1. ordered Mg0.5Zn0.5O [R-3m], F at the O position, at the chemical potential limit most favorable to the defect: r2SCAN with HSE06 band edges formation energy with Fermi level at valence band top (charge +1) -2.37 eV, formation energy with Fermi level at valence band top (charge 0) 2.09 eV, formation energy with Fermi level at valence band top (charge -1) 7.32 eV
2. stannite Cu2BeSnS4, Cu on the Sn site, at the chemical potential limit most favorable to the defect: r2SCAN with HSE06 band edges (remark: further charges may be stable) formation energy with Fermi level at valence band top (charge +1) 1.51 eV, formation energy with Fermi level at valence band top (charge -1) 1.89 eV, formation energy with Fermi level at valence band top (charge -2) 3.08 eV, formation energy with Fermi level at valence band top (charge -3) 4.80 eV
3. moskvinite KNa2YSi6O15, K on the Na site, at the chemical potential limit most favorable to the defect: r2SCAN with HSE06 band edges formation energy with Fermi level at valence band top (charge 0) 0.36 eV
4. Li3P7 [P212121], Si on P's site, site 4a at 0.03 0.94 0.57, in the growth that favours it most: r2SCAN with HSE06 band edges (remark: further charges may be stable) formation energy with Fermi level at valence band top (charge 0) 1.76 eV, formation energy with Fermi level at valence band top (charge -1) 2.38 eV
5. BaAg2MgV2O8 [P-3], Li at the Mg position, in equilibrium with the competing phases the host would decompose into: r2SCAN with HSE06 band edges (remark: further charges may be stable) formation energy with Fermi level at valence band top (charge 0) 1.45 eV, formation energy with Fermi level at valence band top (charge -1) 2.39 eV
6. Bi3GaS6 [Cmc21], Pb at the Bi position, 8b (0.19 0.4 0.07), allowed μi giving the lowest defect E_form: r2SCAN+rVV10 with HSE06 band edges formation energy with Fermi level at valence band top (charge +3) -1.33 eV, formation energy with Fermi level at valence band top (charge +2) -0.63 eV, formation energy with Fermi level at valence band top (charge +1) -0.26 eV, formation energy with Fermi level at valence band top (charge 0) 1.33 eV, formation energy with Fermi level at valence band top (charge -1) 1.51 eV
7. ordered Mg0.5Zn0.5Se [Cm], Li at the Zn position, 2a site (0.75, 0, 0.25), most favorable growth conditions for the defect: r2SCAN+rVV10 with HSE06 band edges (remark: further charges may be stable) formation energy with Fermi level at valence band top (charge 0) 0.98 eV, formation energy with Fermi level at valence band top (charge -1) 1.64 eV
8. Ca2P2S6 [P21/c], O at the S position, 4e site at (0.08, 0.19, 0.93), most favorable growth conditions for the defect: r2SCAN with HSE06 band edges (remark: further charges may be stable) formation energy with Fermi level at valence band top (charge 0) 0.49 eV